At the r2SCAN+rVV10 level, tricarbonyl(2,3-dimethylbutadiene)ruthenium adsorbed on a full inhibitor layer of trimethoxy(propyl)silane (bound by Si(nPr)(OMe)3 + H* → SiC5H13O2* + CH4O; 2.8 per nm²), less one molecule per cell, on amorphous SiO2 with 4.1 OH per nm² (1.45 nm² cell) (remark: one patch of a glass that a learned potential made; the slab has a lower form) shows a shortest distance from the molecule's H to the surface's O of 2.32 Å, a height of the precursor's Ru above the undisturbed layer's top heavy atom of 0.3 Å and a net Bader charge of the adsorbed molecule of -0.01 e.